First-principles data

Q: What does PBEsol give for cubic Laves phase CaIr₂?
A: The theoretical density is 13.42 g/cm³, the avg. NN distance rNN is 2.801 Å, the a-axis length is 7.491 Å and the average of the 16 shortest interatomic distances from the Ca site is 3.140 Å.
Experimentally, it has a = 7.545 Å (C15).

Q: What does PBE give for Li₂Ta₂P₃Cl₃ (Amm2, orthorhombic)?
A: The theoretical density is 5.114 g/cm³, the avg. NN distance rNN is 2.533 Å, the a-axis length is 8.146 Å, the b lattice parameter is 3.270 Å, the cell length c is 14.02 Å and the average of the 4 shortest interatomic distances from the Li site is 2.538 Å.

Q: What does PBEsol give for CdCuAl4O8 (F-43m)?
A: The theoretical density is 4.866 g/cm³, the avg. NN distance rNN is 1.938 Å, the a-axis length is 8.253 Å and the average of the 4 shortest interatomic distances from the Cu site is 1.999 Å.

Task: estimate the PBEsol result for ZrGe₂SiO₈ (Cmmm, orthorhombic).
Answer: theoretical density 5.521 g/cm³, avg. NN distance rNN 1.867 Å, a-axis length 6.218 Å, b lattice parameter 6.422 Å, cell length c 5.913 Å and average of the 6 shortest interatomic distances from the Zr site 2.056 Å

Q: What does rev-vdW-DF2 give for cubic BAs (F-43m)?
A: The theoretical density is 5.130 g/cm³, the avg. NN distance rNN is 2.081 Å, the a-axis length is 4.806 Å and the average of the 3 shortest interatomic distances from the As site is 2.081 Å.
Experiment gives it a density of 5.22 g/cm³ (zincblende, 300 K) and a = 4.777 Å.

Task: estimate the PBE result for RbNaHI (P4mm, tetragonal).
Answer: theoretical density 2.792 g/cm³, avg. NN distance rNN 2.685 Å, a-axis length 4.342 Å, cell length c 7.456 Å and average of the 4 shortest interatomic distances from the Rb site 3.130 Å

Task: estimate the PBEsol result for MnPt2Pd9 (P-3m1).
Answer: theoretical density 13.35 g/cm³, avg. NN distance rNN 2.722 Å, a-axis length 5.478 Å, cell length c 6.713 Å and average of the 12 shortest interatomic distances from the Pd site 2.740 Å

Q: What does PBE give for Ba₂SnTiO₆ (Fm3̄m, cubic) (-1% biaxial strain parallel to (001))?
A: The theoretical density is 6.561 g/cm³, the avg. NN distance rNN is 2.173 Å, the shortest O nearest-neighbour distance is 1.975 Å, the largest O–ligand distance in the first coordination shell is 2.115 Å and the out-of-plane strain ε⊥ for the (001) orientation is 0.722 %.

Q: What does PBEsol give for WZr₄C₅ (R3̄m, rhombohedral)?
A: The theoretical density is 8.323 g/cm³, the avg. NN distance rNN is 2.283 Å, the a-axis length is 3.250 Å, the cell length c is 39.84 Å and the average of the 6 shortest interatomic distances from the Zr site is 2.321 Å.

Task: estimate the PBEsol result for SnZr₂SiO₈ (Cmm2, orthorhombic).
Answer: theoretical density 5.618 g/cm³, avg. NN distance rNN 1.918 Å, a-axis length 6.563 Å, b lattice parameter 6.625 Å, cell length c 6.217 Å and average of the 6 shortest interatomic distances from the Zr site 2.090 Å

Task: estimate the PBE+D3(BJ) result for tetragonal bismuth oxybromide.
Answer: theoretical density 8.058 g/cm³, avg. NN distance rNN 2.620 Å, a-axis length 3.936 Å, cell length c 8.109 Å and average of the 17 shortest interatomic distances from the Br site 3.599 Å
In the lab, BiOBr (P4/nmm) shows a density of 8.08 g/cm³ (tetragonal, 298 K) and a = 3.92, c = 8.09 Å (PbFCl type).

Q: What does PBEsol give for Ge₂Si₃ (Cm, monoclinic)?
A: The theoretical density is 3.628 g/cm³, the avg. NN distance rNN is 2.372 Å, the a-axis length is 20.27 Å, the b lattice parameter is 3.905 Å, the cell length c is 5.518 Å and the lattice parameter β (conventional cell) is 105.8 degrees.

Q: What does PBEsol give for WFe₂B₄ (Immm, orthorhombic)?
A: The theoretical density is 9.874 g/cm³, the avg. NN distance rNN is 1.930 Å, the a-axis length is 2.961 Å, the b lattice parameter is 3.081 Å, the cell length c is 12.49 Å and the average of the 12 shortest interatomic distances from the W site is 2.373 Å.

Q: What does PBE give for ZrHfCN (R3m, rhombohedral)?
A: The theoretical density is 9.923 g/cm³, the avg. NN distance rNN is 2.300 Å, the a-axis length is 3.269 Å, the cell length c is 16.05 Å and the average of the 6 shortest interatomic distances from the Zr site is 2.329 Å.

Task: estimate the PBEsol result for rutile-type iridium oxide.
Answer: theoretical density 11.70 g/cm³, avg. NN distance rNN 1.959 Å, a-axis length 4.485 Å, cell length c 3.165 Å and average of the 6 shortest interatomic distances from the Ir site 1.982 Å
As measured, it has a density of 11.7 g/cm³ and a = 4.49, c = 3.14 Å (rutile).

Q: What does PBEsol give for C15 ZrZn₂?
A: The theoretical density is 7.646 g/cm³, the avg. NN distance rNN is 2.722 Å, the a-axis length is 7.279 Å and the average of the 16 shortest interatomic distances from the Zr site is 3.051 Å.
Experiment gives ZrZn2 (Fd-3m) a density of 7.16 g/cm³ (cubic) and a = 7.41 Å (cubic).

Task: estimate the r²SCAN result for tin dioxide (SnO₂) (I4/mmm, tetragonal).
Answer: theoretical density 2.826 g/cm³, avg. NN distance rNN 1.917 Å, a-axis length 10.65 Å, cell length c 6.248 Å and average of the 4 shortest interatomic distances from the Sn site 1.919 Å
In experiments on SnO2 (P42/mnm), the density is 6.99 g/cm³.

Task: estimate the PBE result for titanium trifluoride (TiF₃) (Pm3̄m, cubic).
Answer: theoretical density 2.827 g/cm³, avg. NN distance rNN 1.975 Å, a-axis length 3.949 Å and average of the 6 shortest interatomic distances from the Ti site 1.975 Å
In the lab, TiF3 (hexagonal, R-3c) shows a density of 2.98 g/cm³ (298 K).

Q: What does PBE give for rock-salt hafnium nitride (-2% uniaxial deformation along [001])?
A: The theoretical density is 13.89 g/cm³, the avg. NN distance rNN is 2.222 Å, the shortest Hf nearest-neighbour distance is 2.222 Å, the largest Hf–ligand distance in the first coordination shell is 2.275 Å and the avg. transverse strain εT is 0.358 %.
Experiment gives unstrained HfN (Fm-3m) a density of 14 g/cm³.

Task: estimate the r²SCAN result for LaAgSe2 (P212121).
Answer: theoretical density 6.053 g/cm³, avg. NN distance rNN 2.780 Å, a-axis length 4.569 Å, b lattice parameter 6.810 Å, cell length c 14.27 Å and average of the 6 shortest interatomic distances from the La site 3.011 Å

Q: What does rev-vdW-DF2 give for Zn₄S₃Se (Imm2, orthorhombic)?
A: The theoretical density is 4.671 g/cm³, the avg. NN distance rNN is 2.453 Å, the a-axis length is 3.532 Å, the b lattice parameter is 7.102 Å, the cell length c is 12.38 Å and the average of the 5 shortest interatomic distances from the Zn site is 2.525 Å.

Task: estimate the r²SCAN result for ruthenium (Ru) (Fm3̄m, cubic).
Answer: theoretical density 12.38 g/cm³, avg. NN distance rNN 2.676 Å, a-axis length 3.785 Å and average of the 12 shortest interatomic distances from the Ru site 2.676 Å
As measured, Ru (hcp, P63/mmc) has a density of 12.4 g/cm³ (293 K).

Task: estimate the PBE result for Na3H6PO7 (R3).
Answer: theoretical density 2.268 g/cm³, avg. NN distance rNN 1.403 Å, a-axis length 8.475 Å, cell length c 7.699 Å and average of the 4 shortest interatomic distances from the P site 1.566 Å

Q: What does PBE give for In₂NP (R3m, rhombohedral)?
A: The theoretical density is 5.428 g/cm³, the avg. NN distance rNN is 2.296 Å, the a-axis length is 3.878 Å, the cell length c is 19.35 Å and the mean radius of the first coordination shell around the indium site is 2.287 Å.

Q: What does PBE give for Hf4AlGa (P4/nbm)?
A: The theoretical density is 11.09 g/cm³, the avg. NN distance rNN is 2.807 Å, the a-axis length is 6.781 Å and the cell length c is 5.280 Å.

Q: What does PBE give for MnFeCo₆ (Fm3̄m, cubic) (remark: doubtful)?
A: The theoretical density is 8.691 g/cm³ and the avg. NN distance rNN is 2.503 Å.

Task: estimate the PBEsol result for Zr3SiO8 (P-43m).
Answer: theoretical density 5.670 g/cm³, avg. NN distance rNN 1.904 Å, a-axis length 5.011 Å and average of the 4 shortest interatomic distances from the Si site 1.683 Å

Task: estimate the PBE result for Fe2Cu2InAl (P-6m2).
Answer: theoretical density 7.507 g/cm³, avg. NN distance rNN 2.451 Å, a-axis length 4.286 Å, cell length c 5.293 Å and average of the 14 shortest interatomic distances from the Fe site 2.785 Å

Task: estimate the PBE result for BaPbP (P6̄m2, hexagonal).
Answer: theoretical density 6.351 g/cm³, avg. NN distance rNN 3.129 Å, a-axis length 4.945 Å, cell length c 4.636 Å and average of the 12 shortest interatomic distances from the Ba site 3.677 Å

Q: What does PBE give for In4Ga2N3As3 (Cm)?
A: The theoretical density is 5.890 g/cm³, the avg. NN distance rNN is 2.239 Å, the a-axis length is 16.79 Å, the b lattice parameter is 3.862 Å, the cell length c is 7.742 Å and the lattice parameter β (conventional cell) is 103.5 degrees.

Task: estimate the PBEsol result for Mn3PtAu2Sb3 (P3m1).
Answer: theoretical density 9.999 g/cm³, avg. NN distance rNN 2.691 Å, a-axis length 4.439 Å, cell length c 10.89 Å and average of the 8 shortest interatomic distances from the Au site 2.740 Å

Q: What does PBEsol give for Pt8Ga2Te (P4/mmm)?
A: The theoretical density is 17.24 g/cm³, the avg. NN distance rNN is 2.721 Å, the a-axis length is 3.930 Å, the cell length c is 11.40 Å and the average of the 12 shortest interatomic distances from the Ga site is 2.758 Å.